Computed values

| Formula | Theory | Remark | Distance to the nearest Rh atom (at the easiest hop's saddle) [Å] | Height above the clean surface's outermost atom (at the easiest hop's saddle) [Å] | Bader charge (at the easiest hop's saddle) [e] | Magnitude of its Hirshfeld spin moment (at the easiest hop's saddle) [μB] |
|---|---|---|---|---|---|---|
| isolated F adatom on Rh(100) | r2SCAN+rVV10 | the program warned about an electronic state | 2.15 | 1.40 | -0.67 | 0.00 |